tetragonal Mg$_{2}$CuGaSe$_{4}$ (I$\bar{4}$2m, #121); DFT (LDA); calculated smallest direct gap: 0.996 eV
YPtPdIn (F-43m); DFT (LDA); energy of formation: -0.9 eV/atom
MgPd3Ag2 (P-3m1); DFT-HSE06; volume: 16 Å³/atom
orthorhombic dititanium carbide (Ti$_{2}$C) (Pnnm, #58), on the lattice of Sc2C; DFT-r2SCAN; phonon-limited resistivity at 300 K: 80 μΩ cm
rhombohedral MgAl$_{2}$GeO$_{6}$ (R3, #146), on the lattice of MgAl2SnO6; DFT-r2SCAN (remark: without LO-TO splitting); top optical phonon: 676 cm-1
trigonal SrCaPt$_{2}$Ga$_{2}$ (P$\bar{3}$m1, #164); DFT-HSE06 (remark: without LO-TO splitting); top optical phonon: 211 cm-1
monoclinic Mg$_{3}$Zn$_{2}$O$_{5}$ (C2/m, #12), +1.5% biaxial strain in the (010) plane; rigid-ion Morse (force field); energy relative to the unstrained cell: 4.535 meV/atom; mean in-plane stress, positive in tension: 5.082 GPa
monoclinic BiSbSTe$_{2}$ (Cm, #8), +2% uniaxial strain along [010]; r²SCAN+D3(BJ); lowest optical phonon at the zone centre (negative if imaginary): -50.12 cm⁻¹
rhombohedral NaRhSe$_{2}$ (R3m, #160); rSCAN (remark: doubtful: it includes the strain energy of another functional's geometry); energy of formation: -0.7 eV/atom
tetragonal Mg$_{6}$ZnGa (I4/mmm, #139); SevenNet-0 (machine-learned potential); shear modulus (Hill average): 8.15 GPa; Young's modulus (Hill average): 22.92 GPa; elastic constant C11: 55.97 GPa; elastic constant C12: 28.37 GPa; elastic constant C13: 38.21 GPa; elastic constant C33: 43.79 GPa
Ba2ZnSeO6 (Fm-3m); DFT-PBEsol; volume: 13 Å³/atom
trigonal HfSn$_{3}$SSe$_{7}$ (P3m1, #156); HSE06+D3(BJ); calculated smallest direct gap: 1.608 eV; hole mass (harmonic mean over directions): 0.577 m_e; shear modulus (Hill average): 26.19 GPa; Young's modulus (Hill average): 64.83 GPa; elastic constant C11: 126.8 GPa; elastic constant C12: 31.43 GPa
tetragonal HfTiMnAu (P4mm, #99); vdW-DF-cx; lowest optical phonon at the zone centre (negative if imaginary): 79.63 cm⁻¹
trigonal In$_{3}$Al$_{3}$NP$_{5}$ (P3m1, #156); PET-OMat-S (machine-learned potential) (remark: without LO-TO splitting); top optical phonon: 498 cm-1
NaCl-type hafnium carbide, +1% uniaxial strain along [110]; rVV10; volume: 13 Å³/atom
La2CuSiAl6 (P4mm); PET-OMat-S (machine-learned potential); lowest optical phonon at the zone centre (negative if imaginary): 70.06 cm⁻¹